Simulation summary

r²SCAN with spin-orbit coupling predicts that orthorhombic BaSi2 in Pnma (temperature: 300, doping: 20) has a conductivity effective mass at an electron concentration of 10²⁰ cm⁻³ and 300 K of 0.83 m_e, a peak thermoelectric power factor (PF) for electrons at 300 K with a constant relaxation time of 10 fs of 14.6 μW/(cm K²), a maximum n-type power factor along the best axis at 300 K (τ = 10 fs) of 25.9 μW/(cm K²), a hole m*_cond at p = 10²⁰ cm⁻³ and 300 K of 0.80 m_e, a (S²σ)_max for hole doping (CRTA, τ = 10 fs, T = 300 K) of 5.9 μW/(cm K²) and a best-axis power factor S²σ at optimal hole doping at 300 K for a relaxation time of 10 fs of 13.6 μW/(cm K²).
r²SCAN with spin-orbit coupling predicts that Tl2ThTe3 in #12 (temperature: 300, doping: 20) has a conductivity effective mass at an electron concentration of 10²⁰ cm⁻³ and 300 K of 1.38 m_e, a peak thermoelectric power factor (PF) for electrons at 300 K with a constant relaxation time of 10 fs of 13.1 μW/(cm K²), a maximum n-type power factor along the best axis at 300 K (τ = 10 fs) of 17.3 μW/(cm K²), a hole m*_cond at p = 10²⁰ cm⁻³ and 300 K of 0.51 m_e, a (S²σ)_max for hole doping (CRTA, τ = 10 fs, T = 300 K) of 2.4 μW/(cm K²) and a best-axis power factor S²σ at optimal hole doping at 300 K for a relaxation time of 10 fs of 18.9 μW/(cm K²).
r²SCAN with spin-orbit coupling predicts that ZrAuIn in #216 (temperature: 300, doping: 20) has a conductivity effective mass at an electron concentration of 10²⁰ cm⁻³ and 300 K of 0.46 m_e, a peak thermoelectric power factor (PF) for electrons at 300 K with a constant relaxation time of 10 fs of 11.1 μW/(cm K²), a maximum n-type power factor along the best axis at 300 K (τ = 10 fs) of 11.1 μW/(cm K²), a hole m*_cond at p = 10²⁰ cm⁻³ and 300 K of 1.41 m_e, a (S²σ)_max for hole doping (CRTA, τ = 10 fs, T = 300 K) of 10.0 μW/(cm K²) and a best-axis power factor S²σ at optimal hole doping at 300 K for a relaxation time of 10 fs of 10.0 μW/(cm K²).